Task: estimate the r²SCAN+rVV10 result for the ligand transfer F* + BCl3 → Cl* + BFCl2, which hands Cl to a top Ca atom (originally bonded to 7 F) on CaF2(111) slab (cell area 1.52 nm²) (remark: not checked against measurements).
Answer: energy of the most strongly bound state found relative to the separated reactants -2.14 eV and ΔE from the most strongly bound state found to the isolated products 1.35 eV

Q: What does rev-vdW-DF2//r²SCAN+rVV10 give for the ligand transfer F* + HfCl4 → Cl* + HfFCl3, which hands Cl to a top Zn atom (originally bonded to 4 F and 1 O) on fluorinated wurtzite ZnO(10-10), with 11.9 F per nm² (1.34 nm² cell) (remark: not checked against measurements; the surface is metastable, as it has a lower form)?
A: The energy of the most strongly bound state found relative to the separated reactants is -2.23 eV and the ΔE from the most strongly bound state found to the isolated products is 1.50 eV.

Task: estimate the rev-vdW-DF2//r²SCAN+rVV10 result for the ligand transfer F* + CH3COCl → Cl* + CH3COF, which hands Cl to a top Ga atom (originally bonded to 3 F and 2 O) on fluorinated β-Ga2O3(010), with 11.6 F per nm² (1.37 nm² cell) (remark: not checked against measurements; the surface is metastable, as it has a lower form).
Answer: energy of the most strongly bound state found relative to the separated reactants -1.30 eV

Task: estimate the ωB97M-V//r²SCAN+rVV10 result for the ligand transfer F* + HBr → Br* + HF, which hands Br to a top Sc atom (originally bonded to 5 F) on ScF3(100) at its fivefold site (cell area 1.62 nm²) (remark: not checked against measurements).
Answer: energy of the most strongly bound state found relative to the separated reactants -1.43 eV and ΔE from the most strongly bound state found to the isolated products 1.34 eV

Task: estimate the rev-vdW-DF2//r²SCAN+rVV10 result for the ligand transfer F* + Hhfac → hfac* + HF, which hands hfac to a top Zr atom (originally bonded to 6 F) on (100) surface of β-ZrF4 (cell area 1.54 nm²) (remark: not checked against measurements).
Answer: energy of the most strongly bound state found relative to the separated reactants -1.05 eV and ΔE from the most strongly bound state found to the isolated products 0.70 eV

Task: estimate the HSE06-D3(BJ)//r²SCAN+rVV10 result for the ligand transfer F* + Zn(CH3)2 → CH3* + ZnF(CH3), which hands CH3 to a top Al atom (originally bonded to 4 F and 2 O) on amorphous AlOF (1.39 nm² cell) (remark: not checked against measurements; one site of one small amorphous model; the starting site has a lower form).
Answer: energy of the most strongly bound state found relative to the separated reactants -1.07 eV and ΔE from the most strongly bound state found to the isolated products 2.13 eV

Task: estimate the RPBE//r²SCAN+rVV10 result for the ligand transfer F* + BF2Cl → Cl* + BF3, which hands Cl to a top La atom (originally bonded to 9 F) on LaF3(0001) (1.33 nm² cell) (remark: not checked against measurements).
Answer: energy of the most strongly bound state found relative to the separated reactants -0.87 eV and ΔE from the most strongly bound state found to the isolated products 0.38 eV

Q: What does rev-vdW-DF2//r²SCAN+rVV10 give for the ligand transfer F* + Sn(acac)2 → acac* + SnF(acac), which hands acac to a top Hf atom (originally bonded to 6 F) on glassy HfOF2 (cell area 1.39 nm²) (remark: not checked against measurements; one site of one small amorphous model)?
A: The energy of the most strongly bound state found relative to the separated reactants is -2.57 eV and the ΔE from the most strongly bound state found to the isolated products is 1.83 eV.